{"formula": "epitaxial Ir strained to the in-plane lattice of Au(110)", "xc": "rev-vdW-DF2", "remark": "the same calculation in r2SCAN+rVV10 missed its lab check on wetting; two layers have merged into one denser, buckled layer; includes a change of the substrate itself; a form with a torn or sheared substrate is lower", "energy per atom to add monolayer 2 from the unstrained bulk metal [eV]": 0.00}